Calculated properties

As measured, Fe (bcc, Im-3m) has a mean surface energy of 2.1 J/m². Within LDA (VWN), the (001) surface of bcc Fe (space group Im-3m) (18.4 Å film) (remark: doubtful: it includes the strain energy of another functional's geometry) is found to have a surface energy of 3.4 J m⁻².
Within MACE-MPA-0 (machine-learned potential), the (11-20) surface plane of HfZrCN (space group No. 160) (4.9 Å thick film) is found to have a surface energy of 3.0 J m⁻².
Within PBEsol, the (0 1 0) surface plane of Hf3ZrN4 (space group No. 12) (8.0 Å thick film) is found to have a surface energy of 3.0 J m⁻².
Within MACE-MPA-0 (machine-learned potential), the (001) surface of Ta3Ge2Si4 (space group C2) (6.7 Å film) is found to have a surface energy of 1.6 J m⁻².
Within PBE, the (11-20) surface plane of MnTiAsSb (space group No. 156) (3.7 Å thick film) is found to have a surface energy of 0.7 J m⁻².
Within PET-OMAD-S (machine-learned potential), the (1 0 0) surface plane of WMo (space group No. 65) (6.3 Å thick film) is found to have a surface energy of 3.9 J m⁻².
Within AM05, the (1 0 1) surface plane of beta-BaZn2As2 (11.7 Å thick film) is found to have a surface energy of 0.7 J m⁻².
Within PET-OMat-S (machine-learned potential), the (1 1 0) surface plane of fct CoPt (11.4 Å thick film) is found to have a surface energy of 2.2 J m⁻².
The (1 0 0) surface plane of VRh2Sn (space group No. 139) (4.0 Å thick film) was studied in PBEsol, where its surface energy equals 1.9 J m⁻².
Within r2SCAN, the (11-20) surface plane of InGaTe2 (space group No. 166) (4.3 Å thick film) is found to have a surface energy of 0.2 J m⁻².
The (1 0 0) surface plane of TiNiGe2 (space group No. 31) (9.7 Å thick film) was studied in optB88-vdW (remark: doubtful: it includes the strain energy of another functional's geometry), where its surface energy equals 1.2 J m⁻².
The (10-10) surface plane of HfTi2N3 (space group No. 164) (7.9 Å thick film) was studied in vdW-DF (remark: doubtful: it includes the strain energy of another functional's geometry), where its surface energy equals 2.6 J m⁻².
Within PBEsol, the (100) surface of LiCuS2 (space group Pnnm) (5.8 Å film) is found to have a surface energy of 0.3 J m⁻².
Within WC, the (1 1 0) surface plane of B2 ruthenium aluminide (16.8 Å thick film) (remark: doubtful: it includes the strain energy of another functional's geometry) is found to have a surface energy of 2.5 J m⁻².
Experimentally, SiO2 (amorphous) has a mean surface energy of 0.259 J/m² (296 K, surface enthalpy, dried precipitated silica gel, heat of solution calorimetry). Within SevenNet-0 (machine-learned potential), the (1 1 0) surface plane of orthorhombic tridymite (silica) (space group No. 20) (13.1 Å thick film) is found to have a surface energy of 1.7 J m⁻².
Within PBEsol, the (100) surface of VMnSi4 (space group C2/m) (3.8 Å film) is found to have a surface energy of 2.3 J m⁻².